At the DFT (r2SCAN) level, K2Ag2F5 (space group C2/m) shows a computed band gap of 0.00 eV.

At the hybrid DFT (HSE06) level, Rb2PdI3F (space group Amm2) shows a computed band gap of 1.54 eV.

According to hybrid DFT (HSE06), Zn2FeV3O11 (space group P-1) has a computed band gap of 3.48 eV.

At the r2SCAN+rVV10 level, Rb2SrCeTe4 (space group P2/m) shows a computed band gap of 0.58 eV.

According to hybrid DFT (HSE06), Sr4MnPdO8 (space group Cmmm) has a computed band gap of 0.37 eV.

At the hybrid DFT (HSE06) level, Sr2CuRhO5 (space group Cmc21) shows a computed band gap of 1.34 eV.

According to hybrid DFT (HSE06), SrAgScSe3 (space group Pnma) has a computed band gap of 1.70 eV.

At the hybrid DFT (HSE06) level, monoclinic Na4P4O12·4H2O (space group P21/c) shows a computed band gap of 7.19 eV.

According to hybrid DFT (HSE06), ordered Hf0.5Zr0.5C (space group R-3m) has a computed band gap of 0.00 eV.

According to hybrid DFT (HSE06), ZnV3O(PO4)3 (space group P21) has a computed band gap of 2.32 eV.

At the DFT (r2SCAN) level, ScHf5Si4 (space group P4/m) shows a computed band gap of 0.00 eV.

At the hybrid DFT (HSE06) level, AgMnTe4 (space group C2/m) shows a computed band gap of 0.00 eV.